Calculated properties

Formula  Symmetry  Theory  Lowest optical phonon at the zone centre (negative if imaginary) [cm⁻¹]
Ga3AlAs3Bi  #6  PET-OMat-S (machine-learned potential)  36.02
AgMo3  #221  EAM (force field)  130.8
CdHgZnTe3  #156  Stillinger-Weber (force field)  35.12
Ni2AgCu3  #6  PET-OMat-S (machine-learned potential)  80.03